Computed values

monoclinic VBrCl [#8], at a pressure of 1 GPa / PBE+D3(BJ) / net spin moment: 0.00 μB per atom